C2H6Mg [P21/c]
functional: r2SCAN+D3(BJ)
remark: doubtful
harmonic average of the effective mass of holes over crystal directions: 2.179 m_e

CaSnO3 [R-3], +1.5% shear strain between [1-100] and [11-20]
functional: BEEF-vdW
50th-percentile optical transition energy: 8.769 eV

VH4 [C2/c], on the lattice of SnH4
functional: rev-vdW-DF2
magnetization M: 0.20 Bohr magnetons per atom

Ti2ReGa2 [P4/mbm]
functional: optB88-vdW
remark: doubtful: it includes the strain energy of another functional's geometry
heat of formation: -0.35 eV atom⁻¹

Xe [Fm-3m]
functional: DFT (LDA)
atomic volume: 50.1 Å3/atom

La₆AgAuO₁₂ [C2/m], biaxial ε∥ = -4.5%, (001) plane
functional: hybrid DFT (HSE06)
atomic volume: 14.9 Å3/atom

MnAl₂HfO₆ [R3]
functional: HISS
remark: not the ground state
harmonic average of the effective mass of holes over crystal directions: 2.279 m_e
largest on-site spin moment: 4.407 μB

MoO3-II [P21/m], +4.5% shear strain between [100] and [010]
functional: rev-vdW-DF2
strong-absorption edge at α = 10 × 10⁴ cm⁻¹: 2.879 eV
reflectivity at 589 nm: 23.47 %
refractive index n (λ = 589 nm): 2.879
k at 589 nm: 0.000
refractive index n (λ = 193 nm): 1.835
k at 193 nm: 0.958
experiment: unstrained MoO3 (Pnma): refractive index = 2.3

scheelite SrWO₄ [I4₁/a]
functional: DFT (PBEsol)
remark: doubtful
harmonic average of the effective mass of holes over crystal directions: 2.404 m_e

Li₂ThN₂ [P-3m1]
functional: DFT (PBEsol)
heat of formation: -1.12 eV atom⁻¹

IrCo6Ni5 [Cmmm], +4.5% uniaxial strain along [001], other dimensions held
functional: DFT (PBEsol)
calculated electronic band gap: 0.00 eV

La₂V₂C₃ [C2/m]
functional: WC
atomic volume: 15.7 Å3/atom

CaSn₂Te₃ [Immm]
functional: TASK
calculated electronic band gap: 1.03 eV

Cs₂KTiF₆ [Fm-3m]
functional: DFT (r2SCAN)
remark: doubtful: the cells may be in different spin or electronic states, so their differences needn't come from the stated change
electronic density of states near the Fermi level (within about 0.2 eV): 0.827 states/eV per atom

MoTi₃S₆Se₂ [C2/m]
functional: PET-MAD-S 1.6 (machine-learned potential)
heat of formation: -1.22 eV atom⁻¹

Ca₄Zr₃O₁₀ [I4/mmm]
functional: DFT (r2SCAN)
atomic volume: 14.1 Å3/atom